DFT results

[DFT-PBEsol] Zn₃V₂O₈ (trizinc divanadate) in #166: hole mass (harmonic mean over directions) = 1.342 m_e, shear modulus (Hill average) = 49.55 GPa, Young's modulus (Hill average) = 132.2 GPa, elastic constant C11 = 192.0 GPa, elastic constant C12 = 98.18 GPa, elastic constant C13 = 97.75 GPa